DFT results

crystal; symmetry; system; functional; calculated band gap E_g [eV]
TiGeO₄; #65; +2% biaxial strain in the (100) plane; GW (G₀W₀@PBEsol); 2.6